Q: What does HSE06 give for H substituting for O in geikielite (MgTiO3) (R-3) (1 in 24)?
A: The lattice constant a is 5.054 Å, the lattice constant c is 13.87 Å, the mean distance from the doped site to its 4 nearest neighbours is 2.111 Å and the change in volume per atom is 0.381 %.

Q: What does PET-MAD-S 1.6 (machine-learned potential) give for Te replacing S (next to 2 Sn and 1 Ta) in Sn3TaS4Se4 (P2/m) (1 in 8) (remark: doubtful: it includes the strain energy of another functional's geometry)?
A: The substitution energy is 0.76 eV.